Calculated properties

When monoclinic TcSO6F (space group P21/c) is calculated with r²SCAN+rVV10 with independent particles and HSE06's gap, at 589 nm, the birefringence at 589 nm, if that lies below the direct gap is 0.328 and the refractive index at 589 nm, if that lies below the direct gap is 1.99.